## monoclinic MnIr$_5$ (#10)
r2SCAN results
⟨ε$_2$^inter⟩ (λ = 800–2500 nm): 92.2
⟨σ$_{abs}$⟩/V over the 700–1350 nm band for a small sphere in H₂O: 2.1 μm² per μm³
⟨σ$_{abs}$⟩/V over the 400–700 nm band for a small sphere in H₂O: 7.9 μm² per μm³

## rhombohedral Sr$_2$PtGa (#160)
r2SCAN results
⟨ε$_2$^inter⟩ (λ = 800–2500 nm): 19.3
⟨σ$_{abs}$⟩/V over the 700–1350 nm band for a small sphere in H₂O: 12.4 μm² per μm³
⟨σ$_{abs}$⟩/V over the 400–700 nm band for a small sphere in H₂O: 41.7 μm² per μm³

## hexagonal Zr$_5$Sb$_3$S (#193)
r2SCAN results
⟨ε$_2$^inter⟩ (λ = 800–2500 nm): 38.9
⟨σ$_{abs}$⟩/V over the 700–1350 nm band for a small sphere in H₂O: 4.4 μm² per μm³
⟨σ$_{abs}$⟩/V over the 400–700 nm band for a small sphere in H₂O: 17.4 μm² per μm³

## hexagonal AcHg$_2$ (#191)
r2SCAN results
⟨ε$_2$^inter⟩ (λ = 800–2500 nm): 32.5
⟨σ$_{abs}$⟩/V over the 700–1350 nm band for a small sphere in H₂O: 5.5 μm² per μm³
⟨σ$_{abs}$⟩/V over the 400–700 nm band for a small sphere in H₂O: 19.9 μm² per μm³

## tetragonal Pt$_{12}$Si$_5$ (#87)
r2SCAN results
⟨ε$_2$^inter⟩ (λ = 800–2500 nm): 33.9
⟨σ$_{abs}$⟩/V over the 700–1350 nm band for a small sphere in H₂O: 4.5 μm² per μm³
⟨σ$_{abs}$⟩/V over the 400–700 nm band for a small sphere in H₂O: 15.0 μm² per μm³

## orthorhombic Tb$_3$Co$_2$Ge$_7$ (#65)
r2SCAN results
⟨ε$_2$^inter⟩ (λ = 800–2500 nm): 28.3
⟨σ$_{abs}$⟩/V over the 700–1350 nm band for a small sphere in H₂O: 5.28 μm² per μm³
⟨σ$_{abs}$⟩/V over the 400–700 nm band for a small sphere in H₂O: 12.1 μm² per μm³

## orthorhombic V$_2$Mn$_3$Al (#65)
r2SCAN results
⟨ε$_2$^inter⟩ (λ = 800–2500 nm): 23.7
⟨σ$_{abs}$⟩/V over the 700–1350 nm band for a small sphere in H₂O: 5.3 μm² per μm³
⟨σ$_{abs}$⟩/V over the 400–700 nm band for a small sphere in H₂O: 10.9 μm² per μm³

## cubic Ni$_6$ZnSn (#225)
r2SCAN results
⟨ε$_2$^inter⟩ (λ = 800–2500 nm): 61.7
⟨σ$_{abs}$⟩/V over the 700–1350 nm band for a small sphere in H₂O: 3.29 μm² per μm³
⟨σ$_{abs}$⟩/V over the 400–700 nm band for a small sphere in H₂O: 20.1 μm² per μm³

## orthorhombic Nb$_2$Ni$_5$ (#72)
r2SCAN results
⟨ε$_2$^inter⟩ (λ = 800–2500 nm): 51.2
⟨σ$_{abs}$⟩/V over the 700–1350 nm band for a small sphere in H₂O: 3.1 μm² per μm³
⟨σ$_{abs}$⟩/V over the 400–700 nm band for a small sphere in H₂O: 9.0 μm² per μm³

## orthorhombic Dy$_6$Ni$_2$Sn (#71)
r2SCAN results
⟨ε$_2$^inter⟩ (λ = 800–2500 nm): 38.5
⟨σ$_{abs}$⟩/V over the 700–1350 nm band for a small sphere in H₂O: 5.7 μm² per μm³
⟨σ$_{abs}$⟩/V over the 400–700 nm band for a small sphere in H₂O: 17.5 μm² per μm³

## cubic Sc$_2$OsPb (#225)
r2SCAN results
⟨ε$_2$^inter⟩ (λ = 800–2500 nm): 31.8
⟨σ$_{abs}$⟩/V over the 700–1350 nm band for a small sphere in H₂O: 6.3 μm² per μm³
⟨σ$_{abs}$⟩/V over the 400–700 nm band for a small sphere in H₂O: 9.3 μm² per μm³

## hexagonal NaRh$_6$As$_4$ (#187)
r2SCAN results
⟨ε$_2$^inter⟩ (λ = 800–2500 nm): 32.2
⟨σ$_{abs}$⟩/V over the 700–1350 nm band for a small sphere in H₂O: 4.7 μm² per μm³
⟨σ$_{abs}$⟩/V over the 400–700 nm band for a small sphere in H₂O: 13.4 μm² per μm³